Calculated properties

[PBEsol] Ni6AuIn4Bi in P-6m2, Pb incorporated on the In sublattice (Pb_In) (site 2 of 3), 1 out of 12: average DOS within approximately ±0.4 eV of the Fermi level = 0.557 states/eV per atom
[PBEsol] IrNi7GeSi7 in Pm, Mn incorporated on the Ni sublattice (Mn_Ni) (site 3 of 7), 7.14% Mn-doped: average DOS within approximately ±0.4 eV of the Fermi level = 0.316 states/eV per atom, spin polarization near the Fermi level = -7.01 %, total spin moment per cell = 0.597 Bohr magnetons, largest on-site spin moment = 0.617 Bohr magnetons
[PBEsol] Cu5Zn4In in P4/mmm: average DOS within approximately ±0.4 eV of the Fermi level = 0.220 states/eV per atom
[HSEsol] ordered ScTe0.25Se0.75 in Pmmm, neutral interstitial O atom (O_i), 32-atom supercell (remark: doubtful: the average over energy may be far from the value at the Fermi level itself, and can even change the other way): average DOS within approximately ±0.4 eV of the Fermi level = 0.471 states/eV per atom
[HSEsol] BaMg9Al3 in C2/m, Ag substituting for Mg (10-fold site), 1 in 36 (remark: doubtful): average DOS within approximately ±0.4 eV of the Fermi level = 0.354 states/eV per atom
[MS1] ordered Hf1.5Ti0.5N in Amm2: average DOS within approximately ±0.4 eV of the Fermi level = 0.437 states/eV per atom
[PBEsol] Hf4GeC2P in P-6m2: average DOS within approximately ±0.4 eV of the Fermi level = 0.317 states/eV per atom
[HSE06] WRu2 in C2/c: average DOS within approximately ±0.4 eV of the Fermi level = 0.545 states/eV per atom
[PBEsol] MoCoSi in Pnma: average DOS within approximately ±0.4 eV of the Fermi level = 0.824 states/eV per atom
[HSE06] HfZr5NbN7 in R3m: average DOS within approximately ±0.4 eV of the Fermi level = 0.283 states/eV per atom
[OFR2] ZrTa2N4 in Cmcm, neutral Ta-on-Zr antisite, 42-atom cell: average DOS within approximately ±0.4 eV of the Fermi level = 0.322 states/eV per atom
[rev-vdW-DF2] Ba6IrO2 in C2/m, Sr incorporated on the Ba sublattice (Sr_Ba) (next to 3 O), 1 out of 18: average DOS within approximately ±0.4 eV of the Fermi level = 0.608 states/eV per atom
[HSE03] Mn4Pd5Ag in P4/mmm (remark: not the ground state): average DOS within approximately ±0.4 eV of the Fermi level = 0.297 states/eV per atom, spin polarization near the Fermi level = -20.69 %, largest on-site spin moment = 4.465 Bohr magnetons
[SCAN+rVV10] Hf4S3Se4Te in P3m1: average DOS within approximately ±0.4 eV of the Fermi level = 0.187 states/eV per atom
[optB88-vdW] Ca3Zn5Ru2O12 in R32 (remark: doubtful): average DOS within approximately ±0.4 eV of the Fermi level = 0.325 states/eV per atom
[HSE06] Pd2Si in P31m, Sb substituting for Pd (4-fold site), 1 in 18: average DOS within approximately ±0.4 eV of the Fermi level = 0.204 states/eV per atom
[PBEsol] Sn3Si4C3 in Cm, neutral C antisite on the Si site (C_Si) (next to 4 Si), 30-atom supercell: average DOS within approximately ±0.4 eV of the Fermi level = 0.262 states/eV per atom
[PBEsol] Ti3Co5 in Pbam, neutral H interstitial, 32-atom cell: average DOS within approximately ±0.4 eV of the Fermi level = 0.785 states/eV per atom, largest on-site spin moment = 0.000 Bohr magnetons
[HSE06] ScZrRh2 in Fm-3m: average DOS within approximately ±0.4 eV of the Fermi level = 0.615 states/eV per atom
[HSE06] Ti2Sn in P63/mmc, Pd incorporated on the Sn sublattice (Pd_Sn), 25% Pd-doped: average DOS within approximately ±0.4 eV of the Fermi level = 0.830 states/eV per atom
[HISS] W2TiSi2C5 in R3m, In incorporated on the Si sublattice (In_Si) (site 2 of 2), 1 out of 8: average DOS within approximately ±0.4 eV of the Fermi level = 0.225 states/eV per atom
[r2SCAN+SOC] Ta2NbV2N5 in P3m1: average DOS within approximately ±0.4 eV of the Fermi level = 0.111 states/eV per atom
[r2SCAN] Ti3AlC in R-3m, W substituting for Al, 1 in 7: average DOS within approximately ±0.4 eV of the Fermi level = 0.564 states/eV per atom
[PBEsol] HfMoSn2Se8, sheet: average DOS within approximately ±0.4 eV of the Fermi level = 0.463 states/eV per atom
[HSE06] Nb3MoCo3 in P6mm: average DOS within approximately ±0.4 eV of the Fermi level = 0.628 states/eV per atom
[r2SCAN] RuRhCoAl in P3m1, neutral interstitial N atom (N_i), 36-atom supercell: average DOS within approximately ±0.4 eV of the Fermi level = 0.695 states/eV per atom, spin polarization near the Fermi level = -31.82 %, total spin moment per cell = 24.62 Bohr magnetons, largest on-site spin moment = 2.147 Bohr magnetons
[r2SCAN+rVV10] TiIrAl3 in Pm-3m, neutral H interstitial, 30-atom cell: average DOS within approximately ±0.4 eV of the Fermi level = 0.573 states/eV per atom, spin polarization near the Fermi level = 59.56 %, total spin moment per cell = 7.235 Bohr magnetons, largest on-site spin moment = 0.955 Bohr magnetons
[OFR2] Ta7Mo in P2/m, neutral Mo antisite on the Ta site (Mo_Ta) (site 2 of 4), 32-atom supercell: average DOS within approximately ±0.4 eV of the Fermi level = 1.188 states/eV per atom
[rMS-RPBEl] Sc8Co6GaGe in I4/mmm: average DOS within approximately ±0.4 eV of the Fermi level = 0.393 states/eV per atom, spin polarization near the Fermi level = 24.84 %, largest on-site spin moment = 1.053 Bohr magnetons
[HSE06] IrPt4Ni7 in P-3m1, Co incorporated on the Ni sublattice (Co_Ni) (site 1 of 4), 14.3% Co-doped (remark: doubtful: the cell isn't fully relaxed): average DOS within approximately ±0.4 eV of the Fermi level = 0.430 states/eV per atom, spin polarization near the Fermi level = -25.64 %, total spin moment per cell = 10.1 Bohr magnetons, largest on-site spin moment = 2.265 Bohr magnetons
[HSE06] YZnGa2 in P4/mmm, neutral interstitial Y (Y_i), 32-atom supercell: average DOS within approximately ±0.4 eV of the Fermi level = 0.360 states/eV per atom
[LDA] Ga3PSb2 in P3m1, neutral Sb vacancy (site 2 of 2), 24-atom cell: average DOS within approximately ±0.4 eV of the Fermi level = 0.170 states/eV per atom